DFT results

rev-vdW-DF2 run on orthorhombic F (fluorine) (Fmmm, orthorhombic), pressurized to 4 GPa finished: effective mass of electrons = 1.20 m₀
HSE06 hybrid DFT run on Nb2TaAu2 (I4/mmm) finished: calculated bandgap = 0.00 eV